[PBEsol] Ag4Cu5 (space group P3m1), Mg substituting for Ag (site 2 of 4), 3.57% Mg: density of states within about 0.4 eV of the Fermi energy = 0.298 states/eV per atom
[HSE06] K2BaCd2Te4 (space group C2/m), (010) surface, 6.9 Å film: electron affinity χ = 2.88 eV
[r²SCAN+D3(BJ)-ATM] MgLaSc2Pd4 (space group R-3m), (11-20) surface plane, d_slab = 6.8 Å: workfunction = 3.51 eV
[r2SCAN] WNb6 (space group C2/m): cell volume per atom = 17.6 Å³ per atom
[HSE06] Ni2Cu7 (space group P-62m), neutral copper vacancy (VCu) (11-fold site), 27-atom host supercell: density of states within about 0.4 eV of the Fermi energy = 0.317 states/eV per atom
[PBEsol] In5P4Sb (space group Imm2), (100) surface plane, d_slab = 8.5 Å: IP = 5.08 eV
[r2SCAN] PbBAsO5 (space group P31), neutral interstitial boron (B_i), 24-atom supercell, referenced to the pure elements: energy of formation = -1.16 eV
[PBEsol+DMFT] La2RhCo3As4 (space group C222), Pt substituting for Co (5-fold site), 1 in 9: largest local d moment surviving at long times in the paramagnet = 0.661 μB, largest equal-time local magnetic moment of any d shell = 1.532 μB